Simulation summary

YCu<sub>3</sub>Sc<sub>2</sub>S<sub>6</sub> in #62 by DFT-r2SCAN → B<sub>0</sub> 81 GPa
K<sub>2</sub>PrSbS<sub>4</sub> in #5 by DFT-r2SCAN → B<sub>0</sub> 36 GPa
ScNb<sub>2</sub>CN<sub>2</sub> in #164 by DFT-r2SCAN → B<sub>0</sub> 271 GPa
Na<sub>2</sub>BiSbSe<sub>4</sub> in #11 by DFT-r2SCAN → B<sub>0</sub> 33 GPa
Th<sub>5</sub>Sn<sub>3</sub>O in #193 by DFT-r2SCAN → B<sub>0</sub> 94 GPa
NbV<sub>2</sub>Si in #131 by DFT-r2SCAN → B<sub>0</sub> 198 GPa
Cs3InBiAs in Ima2, #46 by r2SCAN+rVV10 → B<sub>0</sub> 13 GPa
Cu2SiO4 in I41/amd by r2SCAN+U → B<sub>0</sub> 115 GPa
Fe<sub>5</sub>AlB<sub>2</sub> in #140 by DFT-r2SCAN → B<sub>0</sub> 173 GPa
TaWO5 in C2/c by r2SCAN+U → B<sub>0</sub> 226 GPa
TlBO<sub>2</sub> in #148 by r2SCAN+rVV10 → B<sub>0</sub> 24 GPa
InSbSe<sub>3</sub> in #62 by r2SCAN+rVV10 → B<sub>0</sub> 30 GPa
BiInN<sub>2</sub> in #62 by r2SCAN+rVV10 → B<sub>0</sub> 64 GPa
RbTaO<sub>3</sub> in #227 by DFT-r2SCAN → B<sub>0</sub> 144 GPa
HgZnSi<sub>2</sub>As<sub>4</sub> in #121 by DFT-r2SCAN → B<sub>0</sub> 71 GPa
SrY5P2S4 in P-3m1 by DFT-r2SCAN → B<sub>0</sub> 86 GPa
MgCN<sub>2</sub> in #166 by DFT-r2SCAN → B<sub>0</sub> 106 GPa
Ca<sub>2</sub>Ge<sub>3</sub>Cl<sub>2</sub>F<sub>12</sub> in #1 by r2SCAN+rVV10 → B<sub>0</sub> 24 GPa
Ge<sub>9</sub>Si in #160 by DFT-r2SCAN → B<sub>0</sub> 74 GPa
ZnBe<sub>15</sub>O<sub>16</sub> in #156 by DFT-r2SCAN → B<sub>0</sub> 217 GPa
Pt<sub>2</sub>SnSiSe<sub>2</sub> in #146 by r2SCAN+rVV10 → B<sub>0</sub> 135 GPa
Fe<sub>8</sub>Co<sub>3</sub>Cu in #123 by DFT-r2SCAN → B<sub>0</sub> 188 GPa
AcCrO<sub>3</sub> in #221 by DFT-PBEsol → B<sub>0</sub> 198 GPa
Hf<sub>2</sub>BeB in #38 by DFT-r2SCAN → B<sub>0</sub> 157 GPa
beta-MgMoO<sub>4</sub> by r2SCAN+U → B<sub>0</sub> 94 GPa
NbMn in Pm-3m by DFT-r2SCAN → B<sub>0</sub> 233 GPa
Sc6Fe16Ga7Sb in I4/mmm by DFT-r2SCAN → B<sub>0</sub> 109 GPa
Hf<sub>2</sub>SnO<sub>6</sub> in #60 by DFT-r2SCAN → B<sub>0</sub> 195 GPa
CsCl-type CaHg in #221 by r2SCAN+rVV10 → B<sub>0</sub> 45 GPa
wurtzite BeO in #186 by r2SCAN+rVV10 → B<sub>0</sub> 228 GPa [observed: bulk modulus = 212 GPa (wurtzite, isothermal)]
RbKTiMoN<sub>4</sub> in #29 by DFT-r2SCAN → B<sub>0</sub> 57 GPa
Na<sub>2</sub>Sn<sub>2</sub>Br<sub>3</sub>Cl<sub>3</sub> in #146 by r2SCAN+rVV10 → B<sub>0</sub> 12 GPa